DFT results

Formula & Case & Method & Remark & Integral adsorption energy per NH₃, starting from the uncovered film (negative for exothermic uptake) [eV] \\
\hline
freestanding ZrO₂ membrane with (100) faces and 6 cation layers, derived from the antipolar orthorhombic Pbca polymorph & indexed on a 10.1 × 5.3 × 5.1 Å cell, with 2 NH3 taken up on each face per 27 Å² cell & one-shot HSE06 on r²SCAN+rVV10 orbitals and geometries & not checked against measurements; the bare film is only metastable & -0.974 \\